Crystal & Symmetry & Functional & Elastic constant C11 [GPa] & Elastic constant C12 [GPa] & Elastic constant C13 [GPa] & Elastic constant C33 [GPa] & Elastic constant C44 [GPa] \\
\hline
Ba4SrIn6 & #187 & r2SCAN meta-GGA & 50.6 & 15.9 & 16.7 & 58.9 & 7.7 \\